Computed values

According to r2SCAN, Cu3Al (Immm) has a wavelength of the reflectance dip of 540 nm and a minimum reflectance of the dip of 36 %.